Task: estimate the HSE03 result for a sheet of CoNiBr4.
Answer: ionisation energy 7.05 eV

Task: estimate the HSE06 result for a two-dimensional structure of MoWS4 (biaxially strained in plane by -1%).
Answer: ionisation energy 6.20 eV

Q: What does HSE06 give for a two-dimensional structure of Bi2Se3?
A: The ionisation energy is 6.36 eV.

Task: estimate the HSEsol result for a two-dimensional structure of WS2.
Answer: ionisation energy 6.18 eV

Task: estimate the HSE06 result for a sheet of GeNBr.
Answer: ionisation energy 7.26 eV

Q: What does LDA give for a two-dimensional structure of SnO?
A: The ionisation energy is 5.59 eV.

Q: What does PBEsol give for a two-dimensional structure of InS?
A: The ionisation energy is 6.40 eV.

Task: estimate the LDA result for a sheet of CrCl3.
Answer: ionisation energy 6.48 eV

Task: estimate the r²SCAN result for a sheet of MoTe2 (-0.8% uniaxial strain in its plane, at right angles to a shortest lattice vector).
Answer: ionisation energy 5.06 eV

Task: estimate the LAK result for a sheet of MoSe2 (+2% biaxial strain in its plane).
Answer: ionisation energy 5.60 eV

Q: What does PBEsol give for a two-dimensional structure of ReVSe4 (cell parameters taken from VReS4)?
A: The ionisation energy is 4.98 eV.

Q: What does PBEsol give for a sheet of MoSSe (remark: doubtful)?
A: The ionisation energy is 5.98 eV.

Task: estimate the RPBE result for a sheet of CaCdCl4 (+3% uniaxial strain in its plane, at right angles to a shortest lattice vector).
Answer: ionisation energy 7.99 eV

Q: What does HSEsol give for a two-dimensional structure of SnSSe (remark: doubtful)?
A: The ionisation energy is 6.98 eV.

Q: What does optB88-vdW give for a two-dimensional structure of BiSbS3 (biaxially strained in plane by -0.8%) (remark: doubtful)?
A: The ionisation energy is 6.51 eV.

Task: estimate the PW91 result for a two-dimensional structure of ZrAsBr (uniaxial strain εyy = +2.4%, y in-plane and ⊥ shortest lattice vector) (remark: doubtful).
Answer: ionisation energy 5.26 eV

Q: What does r²SCAN give for a two-dimensional structure of Mo2SeTe3 (-0.5% uniaxial strain along the shortest lattice vector) (remark: doubtful)?
A: The ionisation energy is 5.27 eV.

Q: What does optB88-vdW give for a two-dimensional structure of ZrHfSiGeTe8 (ε = +2% along the shortest lattice translation, zero transverse strain)?
A: The ionisation energy is 4.44 eV.

Task: estimate the r²SCAN result for a two-dimensional structure of SnCaO2 (biaxially strained in plane by +1.6%).
Answer: ionisation energy 4.05 eV

Task: estimate the PBEsol result for a two-dimensional structure of Sn3BaO4 (remark: doubtful).
Answer: ionisation energy 3.06 eV

Task: estimate the HSE06 result for a two-dimensional structure of Si4N4Cl3Br (remark: doubtful).
Answer: ionisation energy 7.20 eV

Task: estimate the HSE06+D3(BJ) result for a two-dimensional structure of Sn2Ge2P2IBr (remark: doubtful).
Answer: ionisation energy 5.47 eV

Q: What does HSE06 give for a sheet of Sb2Se3?
A: The ionisation energy is 5.53 eV.

Task: estimate the PW91 result for a two-dimensional structure of ReWS2Se2 (remark: doubtful).
Answer: ionisation energy 4.19 eV

Task: estimate the HSE06@PBE result for a two-dimensional structure of SnZrS4.
Answer: ionisation energy 7.12 eV

Q: What does PBE give for a two-dimensional structure of InSb3Te6 (cell parameters taken from BiSb3Te6) (remark: doubtful)?
A: The ionisation energy is 5.14 eV.

Task: estimate the r²SCAN result for a two-dimensional structure of V2O5 (-1.5% uniaxial strain along the shortest lattice vector).
Answer: ionisation energy 9.21 eV

Task: estimate the rSCAN result for a two-dimensional structure of WO2.
Answer: ionisation energy 6.64 eV

Task: estimate the r²SCAN+rVV10 result for a two-dimensional structure of GeSb2Te4 (remark: doubtful).
Answer: ionisation energy 5.26 eV

Task: estimate the SCAN result for a sheet of WSSe (-1% biaxial strain in its plane) (remark: doubtful).
Answer: ionisation energy 5.96 eV

Task: estimate the WC result for a sheet of YBiTa2O4S4 (remark: doubtful).
Answer: ionisation energy 4.99 eV

Task: estimate the LDA result for a two-dimensional structure of GeSe (remark: doubtful).
Answer: ionisation energy 5.83 eV